DFT results

Crystal, System, Functional, Remark, Result
single gold atom adsorbed on a suspended BiOCl monolayer, -, dielectric-dependent range-separated hybrid r2SCAN, "a shallow level, mostly set by the cell's size; depends on the cell's size; the same atoms are lower as another defect; one charge is never the lowest in HSE06 (negative U); such values missed their lab check", transition level above valence band (+1/0) 4.33 eV; transition level below conduction band (+1/0) 0.60 eV; transition level relative to the vacuum level (+1/0) -4.48 eV
platinum interstitial in amorphous Si3N4, mean of per-cell minimum-energy sites, PBEsol on r2SCAN geometries, not checked against measurements; a learned potential made the glass; the guest binds to a flaw of the glass in some cells; charge or spin leaves the guest in some cells, transition level above valence band (0/-1) 2.15 eV